First-principles data

crystal; symmetry; functional; calculated smallest direct gap [eV]
Ag2F6Te; P-31m, no. 162; rSCAN; 2.865